Q: What does HSE06-D3(BJ)//r2SCAN+rVV10 give for the ligand transfer F* + HCl → Cl* + HF, which hands Cl to a top Al atom (originally bonded to 5 F) on α-AlF3(01-12), five-coordinated site (in-plane supercell area: 1.92 nm2) (remark: not checked against measurements)?
A: The energy of the most strongly bound state found relative to the separated reactants is -1.19 eV.